Computed values

Formula, Space group, Case, Method, Remark, Result
ZrFeGa5, P4/mmm, -, SOGGA, -, DOS within ~0.2 eV of EF 0.351 states/eV per atom
Ba2Pt3HgSn4, P-4m2, -, r2SCAN+D3(BJ)+SOC, doubtful, DOS within ~0.2 eV of EF 0.413 states/eV per atom
Ag2Al3, I4/mmm, in the Cu2Al3 lattice, DFT (PBEsol), -, DOS within ~0.2 eV of EF 0.357 states/eV per atom
cubic perovskite SrTaO3, Pm-3m, -, DFT-LDA, -, DOS within ~0.2 eV of EF 0.228 states/eV per atom
HfMnCoSn, F-43m, on the lattice of TiMnCoSn, DFT (PBEsol), -, DOS within ~0.2 eV of EF 0.228 states/eV per atom; average electron speed at the Fermi level 1.706 10⁵ m/s; Hill-averaged shear modulus GH 133.8 GPa; E_Hill 344.3 GPa; single-crystal elastic constant C11 439.4 GPa; single-crystal elastic constant C12 183.9 GPa
La4SbP2Te, P2/m, -, HSE06 hybrid DFT, -, DOS within ~0.2 eV of EF 0.275 states/eV per atom; Hill-averaged shear modulus GH 40.37 GPa; E_Hill 101.0 GPa; Poisson's ratio from the Hill-averaged bulk and shear moduli 0.251; longitudinal sound velocity vl (polycrystalline) 4.550 km s⁻¹; vt (polycrystal) 2.623 km s⁻¹
Pd2CuIn, P4/mmm, +1% isotropic strain within the (110) plane, r2SCAN+SOC, -, DOS within ~0.2 eV of EF 0.215 states/eV per atom
Nb6MnAl, Pm-3, -, DFT (PBEsol), -, DOS within ~0.2 eV of EF 0.683 states/eV per atom; Hill-averaged shear modulus GH 79.92 GPa; E_Hill 210.4 GPa; single-crystal elastic constant C11 363.3 GPa; single-crystal elastic constant C12 104.8 GPa; single-crystal elastic constant C44 57.32 GPa
TaRu4Al3, P4/mmm, -, DFT-LDA, -, DOS within ~0.2 eV of EF 0.522 states/eV per atom
Cr3B4, Immm, -, HSE06 hybrid DFT, -, DOS within ~0.2 eV of EF 0.363 states/eV per atom
Co4RhNi, P-6m2, -, HSEsol, -, DOS within ~0.2 eV of EF 0.314 states/eV per atom; spin polarisation near the Fermi level -15.97 %; highest spin moment of any atom 2.201 μB
WAu7, I4/mmm, -, v2-sregTM, -, DOS within ~0.2 eV of EF 0.652 states/eV per atom
MgTaPdAu, P4mm, -, r2SCAN meta-GGA, -, DOS within ~0.2 eV of EF 0.598 states/eV per atom; average electron speed at the Fermi level 5.371 10⁵ m/s
LaZnGa3, I-4m2, shear strain of +3.6% between the [100] and [001] directions, v2-sregTM, -, DOS within ~0.2 eV of EF 0.252 states/eV per atom
1T-titanium(IV) selenide, P-3m1, -, r2SCAN+rVV10, -, DOS within ~0.2 eV of EF 0.225 states/eV per atom; average electron speed at the Fermi level 3.196 10⁵ m/s; energy relative to the R-3m phase -4.65 meV atom⁻¹
Cu2Al3, P-3m1, uniaxial strain ∥ [1-100]: +1.6%, r2SCAN meta-GGA, -, DOS within ~0.2 eV of EF 0.224 states/eV per atom; E_strained − E_unstrained 1.540 meV atom⁻¹; longitudinal stress in uniaxial tension (+) or compression (−) 2.206 GPa
Cu2AuSn, P4/mmm, -, r2SCAN meta-GGA, -, DOS within ~0.2 eV of EF 0.285 states/eV per atom
W4MoN5, P-6m2, -1% isotropic strain within the (11-20) plane, DFT (PBEsol), -, DOS within ~0.2 eV of EF 0.515 states/eV per atom; E_strained − E_unstrained 5.289 meV atom⁻¹; average in-plane stress (σxx + σyy)/2 (tensile > 0) -8.272 GPa
Hf3TaFe4, P4/mmm, -, HSE06 hybrid DFT, -, DOS within ~0.2 eV of EF 0.289 states/eV per atom; spin polarisation near the Fermi level 41.69 %; highest spin moment of any atom 1.667 μB
LaNiAs2, P4/nmm, +1% biaxial strain in the (001) plane, optB88-vdW, -, DOS within ~0.2 eV of EF 0.707 states/eV per atom
PdRu6, R-3m, -, HSE06 hybrid DFT, -, DOS within ~0.2 eV of EF 0.848 states/eV per atom
CaRhO, P42/mmc, -, DFT (PBEsol), -, DOS within ~0.2 eV of EF 0.823 states/eV per atom
Pt5PbP, P4/mmm, +1.2% biaxial strain in the (110) plane, r2SCAN meta-GGA, -, DOS within ~0.2 eV of EF 0.334 states/eV per atom; E_strained − E_unstrained 5.169 meV atom⁻¹; average in-plane stress (σxx + σyy)/2 (tensile > 0) 4.077 GPa
YFeB, P4/nmm, external pressure of 8 GPa, vdW-DF-cx, -, DOS within ~0.2 eV of EF 0.973 states/eV per atom; spin polarisation near the Fermi level -6.63 %; highest spin moment of any atom 0.359 μB